At the PBEsol level, intermetallic TiMnFeAl(110) surface in F-43m, #216 (t_film = 6.2 Å) (remark: doubtful) shows a net magnetic moment of 0.75 μB per atom.
At the HSE06+D3 level, Ag2Se3STa2O14 in Pm, #6 shows a calculated band gap of 3.78 eV.
At the SevenNet-l3i5 (machine-learned potential) level, a neutral interstitial copper atom (Cu_i) in PbPtAsO6 in P312, #149 (relative to the pure elements, supercell of 27 atoms) shows a formation energy of -0.08 eV.
According to HSE06, a substitutional cadmium impurity at the copper site (Cd_Cu) in intermetallic Au4CuSn3 in P-6m2, #187 (1 out of 4) has a substitution energy of -0.88 eV.
According to PBEsol, the (010) surface of Sc3AsTe3 in P21/m (9.9 Å film) has a surface energy of 0.80 J/m².
At the rev-vdW-DF2 level, the (110) surface of PdNi2Zn3 in P4/mmm (7.8 Å film) (remark: doubtful) shows a density of states within about 0.2 eV of the Fermi level of 0.629 states/eV per atom.
According to SevenNet-l3i5 (machine-learned potential), Ga substituting for Ge (site 2 of 2) in SnGe3O8 in C2 (1 in 6) has a substitution energy of 1.61 eV.
At the PBEsol level, the (100) surface of Ag2Zn2Sn in P4/mbm (11.8 Å film) (remark: doubtful) shows a density of states within about 0.2 eV of the Fermi level of 0.298 states/eV per atom.
According to r2SCAN, a substitutional sulfur impurity at the arsenic site (S_As) in AlB2PAs2 in Imm2, #44 (1 out of 18) has a substitution energy of 1.09 eV.
According to HSEsol, In3Al2GaP3Sb3 in Pmm2, #25 (remark: doubtful: it includes the strain energy of another functional's geometry) has an energy of mixing from GaAl5P3Sb3 and GaIn5P3Sb3 in the Pmm2 structure of 2.646 meV/atom.
At the HSE06 level, rock salt yttrium antimonide(001) surface (t_film = 12.2 Å) shows a calculated band gap of 0.00 eV.
At the LDA level, a neutral interstitial hydrogen atom (H_i) in cesium scandium mercury fluoride CsScHgF6 in P312, #149 (cell size N_atoms = 27) shows a net spin moment of the cell of 1 μB and a largest spin moment on one atom of 0.543 μB.
At the HSE06 level, intermetallic Mg3IrAu2(110) surface in P4/mmm, #123 (t_film = 11.0 Å) (remark: doubtful: it includes the strain energy of another functional's geometry) shows a surface energy of 1.28 J/m².
At the rVV10 level, a freestanding sheet of Bi3Sb3S4Te5 in P1, #1 (2-layer slab) shows a hole mass (harmonic mean over directions) of 0.663 m_e.
According to r2SCAN, PbCsI2Br in Cmc2_1, #36 has a shear modulus (Hill average) of 6.82 GPa, a Young's modulus (Hill average) of 17.82 GPa, an energy of mixing from CsPbI3 and CsPbBr3 in the Cmcm structure of 8.392 meV/atom, a Poisson's ratio (Hill average) of 0.306, a longitudinal speed of sound in a polycrystal of 2.188 km/s and a transverse speed of sound in a polycrystal of 1.158 km/s.
According to Hartree-Fock, Pb substituting for Na (site 1 of 3) in Na2UF6 in P-3 (1 in 8) has a net spin moment of the cell of 9 μB and a largest spin moment on one atom of 1.768 μB.